DFT results

formula & system & functional & remark & quadrupole coupling C_Q of ¹⁷O [MHz] \\
\hline
amorphous InGaZnO4 & O atom (bonded to 2 Ga and 1 Zn; 2.96 Å from the defect) at an O vacancy (charge 0; the missing O was bonded to 1 In, 1 Ga and 1 Zn; nearest metals In at 1.6 Å, Ga at 1.7 Å, Zn at 2.2 Å, Zn at 3.0 Å and Ga at 3.6 Å) & LAK on r²SCAN geometries & such values missed their lab check; a learned potential made the glass & 4.25 \\